Calculated properties

formula	symmetry	system	theory	remark	overall reaction energy per removed atom [eV]
SnF$_{4}$(001) slab	-	reaction Sn* + 4 F* + 2 H(Me2amd)(g) → Sn vacancy + SnF2(Me2amd)2(g) + 2 HF(g) (Me2amd = N,N'-dimethylacetamidinate) at a top Sn atom (originally bonded to 6 F), 1.65 nm^2 surface supercell	rev-vdW-DF2//r²SCAN+rVV10	r2SCAN+rVV10 missed its lab check on which materials etch	2.58
solid ZrF$_{4}$	C2/c	etch reaction ZrF4(s) + 3 Hacnac(g) → ZrF(acnac)3(g) + 3 HF(g) (acnac = 4-iminopent-2-en-2-olate)	ωB97M-V//r²SCAN+rVV10	only r2SCAN+rVV10 has a lab check's verdict	2.87
F-terminated m-ZrO$_{2}$($\bar{1}$11) (18.0 F nm⁻²)	-	reaction Zr* + 4 F* + CO(g) → Zr vacancy + ZrF4(CO)(g) at a top Zr atom (originally bonded to 6 F; already out on the surface, 6.4 Å from its lattice site), 1.33 nm² cell of a rebuilt version of the surface	ωB97M-V//r²SCAN+rVV10	not checked against measurements; the surface has many rebuilt forms, and lower ones may exist; the surface is metastable, as it has a lower form	2.24
HfF$_{4}$(100) with an extra HfF$_{4}$ formula unit	-	reaction Hf* + 4 F* + 3 H(Me2amd)(g) → HfF(Me2amd)3(g) + 3 HF(g) (Me2amd = N,N'-dimethylacetamidinate) at the added Hf atom (originally bonded to 6 F), 1.52 nm^2 surface supercell	r²SCAN+rVV10	this method missed its lab check on which materials etch	3.36
solid ZnF$_{2}$	P42/mnm	etch reaction ZnF2(s) + en(g) → ZnF2(en)(g) (en = ethylenediamine)	r²SCAN+rVV10	-	1.13
LaCl3(10-10)	-	reaction La* + 3 Cl* + 3 H2O(g) → La vacancy + La(OH)3(g) + 3 HCl(g) at a top La atom (originally bonded to 8 Cl), 1.96 nm² cell	ωB97M-V//r²SCAN+rVV10	r2SCAN+rVV10 missed its lab check on which materials etch	7.38
solid ScF$_{3}$	Pm-3m	etch reaction ScF3(s) + 3 HNMe2(g) → Sc(NMe2)3(g) + 3 HF(g)	ωB97M-V//r²SCAN+rVV10	only r2SCAN+rVV10 has a lab check's verdict	7.92
solid Y$_{2}$O$_{3}$	Ia-3	etch reaction 1/2 Y2O3(s) + 3 Hdmae(g) → Y(dmae)3(g) + 1.5 H2O(g) (dmae = 2-dimethylaminoethoxide)	HSE06-D3(BJ)//r²SCAN+rVV10	only r2SCAN+rVV10 has a lab check's verdict	1.28
α-AlF3(01-12) at its sixfold site	-	reaction Al* + 3 F* + 2 Hacac(g) → Al vacancy + AlF(acac)2(g) + 2 HF(g) at a top Al atom (originally bonded to 6 F), 1.92 nm² cell	HSE06-D3(BJ)//r²SCAN+rVV10	r2SCAN+rVV10 missed its lab check on which materials etch	4.20
solid SrF$_{2}$	Fm-3m	etch reaction SrF2(s) + 2 HNMe2(g) → Sr(NMe2)2(g) + 2 HF(g)	r²SCAN+rVV10	-	8.02
bulk Ga2O3	C2/m	etch reaction 1/2 Ga2O3(s) + 3 CH3SH(g) → Ga(SCH3)3(g) + 1.5 H2O(g)	rev-vdW-DF2//r²SCAN+rVV10	only r2SCAN+rVV10 has a lab check's verdict	0.40
NiF$_{2}$(110) slab	-	reaction Ni* + 2 F* + 2 Ga(NMe2)3(g) → Ni vacancy + Ni(NMe2)2(g) + 2 GaF(NMe2)2(g) at a top Ni atom (originally bonded to 5 F), 1.20 nm^2 surface supercell	HSE06-D3(BJ)//r²SCAN+rVV10	r2SCAN+rVV10 missed its lab check on which materials etch; its electronic state is in doubt	4.62